Computed values

| formula | symmetry | case | functional | remark | result | experiment |
|---|---|---|---|---|---|---|
| trigonal C4HfSiV2 | No. 156 | - | vdW-DF3-opt1 | - | volume per atom 12.1 Å³ per atom | - |
| tetragonal Al2Mg2NiPd3 | No. 107 | - | GGA-PBEsol | - | DOS near E_F (about ±0.4 eV) 0.402 states/eV per atom; shear modulus (VRH average) 42.28 GPa; E_Hill 113.9 GPa; maximum zone-centre vibrational frequency of the computational cell 325.4 cm^-1; mixing enthalpy with respect to P4/mmm MgNi2Al and P4/mmm MgPd2Al 11.27 meV/atom; Hill-averaged Poisson ratio 0.347 | - |
| orthorhombic Al4NbRhTi2 | No. 47 | - | TM | - | DOS near E_F (about ±0.2 eV) 0.687 states/eV per atom | - |
| trigonal BaLaPd2Sb2 | No. 164 | - | rSCAN | doubtful: it includes the strain energy of another functional's geometry | ΔH_f -1.15 eV per atom | - |
| monoclinic Al2GaInN6Sc2 | No. 6 | - | GW (G0W0@HSE06) | - | calculated VBM–CBM gap 3.20 eV | - |
| cubic MnPbPd2 | No. 225 | - | r²SCAN | - | ρ 11.42 g/cm³; average nearest-neighbor distance ⟨d_NN⟩ 2.820 Å; lattice constant a 6.513 Å; Pb-site bond length averaged over the 8 nearest neighbours 2.820 Å | - |
| BeCa3O4 | I-42m | - | r2SCAN+D3(BJ) | - | lowest ω_opt(Γ) (< 0 if imaginary) 154.1 cm^-1; one-third of the trace of the high-frequency dielectric tensor 3.465; long-wavelength index of refraction (isotropic average) 1.861; birefringence (n_e − n_o) -0.035 | - |
| tetragonal Al2Ga3N6Y | No. 115 | in the ScGa3Al2N6 lattice | HSE06+BSE | - | refractive index at 589 nm including excitonic effects 2.455 | - |
| tetragonal Ba2OTe | No. 129 | - | HSE | - | calculated direct band gap 2.660 eV | optical gap = 3.0 eV (approximate value) |
| cubic GaMo2Ni | No. 216 | - | PBEsol+DMFT | - | calculated VBM–CBM gap 0.00 eV | - |
| tetragonal BaPbPdSi2 | No. 107 | - | SevenNet-l3i5 (machine-learned potential) | - | ΔH_f -0.37 eV per atom | - |
| Ba2SnPbO6 | Fm-3m | - | SevenNet-l3i5 (machine-learned potential) | - | elastic-constant Debye temperature T_D 416.6 K | - |
| rhombohedral MoN3V2 | No. 155 | - | HSE12s | - | C33 1013 GPa; C44 273.4 GPa; Hill-averaged Poisson ratio 0.207; isotropic aggregate V_P 10.27 km s⁻¹; speed of sound (shear waves, polycrystal) 6.244 km s⁻¹; elastic-constant Debye temperature T_D 997.7 K | - |
| rhombohedral Ca2CuZn3 | No. 166 | - | HSEsol+SOC | - | calculated VBM–CBM gap 0.00 eV | - |
| LaAgSb | I41md | - | r²SCAN | - | volume per atom 27.7 Å³ per atom | - |
| trigonal C5CrSi3Ti | No. 156 | -1% equibiaxial strain in (0001) | PBEsol+DMFT | - | maximum long-time d-shell magnetic moment in the paramagnetic phase 1.761 Bohr magnetons; largest instantaneous d-electron local moment 2.399 Bohr magnetons | - |